When an N atom (in C6H18N3Zr; bonded to 2 C and Zr; one of 3 alike) of reacted Zr(NMe2)4 (split into C6H18FN3Zr (with F from the slab, with no bond to the surface) and C2H6N (on Si)) on β-phase Si3N4(0001) with F and NH densities of 6.0 and 6.0 per nm² (adsorbate coverage of 0.67 per nm²) is calculated with PBEsol ΔSCF on r²SCAN+rVV10 geometries (remark: its lab check passed, but had no case like this; other products may be lower), the N 1s core-level binding energy (CLBE, from the surface's pre-adsorption vacuum level, aligned to one measured peak) is 403.42 eV and the nitrogen 1s core-electron binding energy shift (ΔCEBE) from the same level in the substrate is 0.61 eV.